Crystal & Case & Method & Remark & Principal ¹⁷⁷Hf hyperfine value (smallest in size) [MHz] & Principal ¹⁷⁷Hf hyperfine value (middle in size) [MHz] & Principal ¹⁷⁷Hf hyperfine value (largest in size) [MHz] \\
\hline
monoclinic HfO$_{2}$ & fluorine–niobium complex (F$_\text{O}$–Nb$_\text{Hf}$), charge 0, spin 1, on the O site with 3 Hf at a mean 2.08 Å, about C1 symmetry, nucleus: Hf with 7 O at 2.02 to 2.26 Å, 3.92 Å from the atom with the most spin & DFT-HSE06 & hardly checked against measurements for such a metal; the isotropic part lacks core polarization & 3.20 & 3.65 & 4.06 \\